{"compound": "α-molybdenum trichloride", "method": "r²SCAN+U+rVV10", "in-plane electron mass [m_0]": 7.7, "electron DOS effective mass [m_0]": 14, "electron effective density of states (Nc) at room temperature [cm^-3]": 1.3e+21, "gap to the next-higher conduction band in the same spin channel [eV]": 0.01, "m_h [m_0]": 3.1, "m_h* (∥ layers) [m_0]": 3.7}